Calculated properties

According to hybrid DFT (HSE06), Sc<sub>2</sub>Nd<sub>2</sub>BaO<sub>7</sub> (space group P4<sub>2</sub>/mnm, tetragonal) (remark: 4f levels left out) has a computed E<sub>g</sub> (direct) of 5.30 eV.
According to DFT (r2SCAN), CuNaSe<sub>2</sub> (space group P2<sub>1</sub>/c, monoclinic) has a magnetization M of 0.0 μB/atom.